{"formula": "TiSi2", "sg": "Cmcm", "case": "free-standing 1.04 nm diameter [100] nanowire, 21 atoms per repeat, as Ti7Si14", "xc": "r2SCAN", "fractional coordination loss 1 − ⟨Z⟩/Z_bulk of the ideal cut (neighbors within 3.1 Å) [%]": 23, "proportion of under-coordinated atoms in the unrelaxed, as-cut geometry [%]": 67}
{"formula": "TaSi2", "sg": "P6222", "case": "free-standing 0.87 nm diameter [0001] nanowire, 27 atoms per repeat, as Ta9Si18", "xc": "r2SCAN", "fractional coordination loss 1 − ⟨Z⟩/Z_bulk of the ideal cut (neighbors within 3.13 Å) [%]": 30, "proportion of under-coordinated atoms in the unrelaxed, as-cut geometry [%]": 81}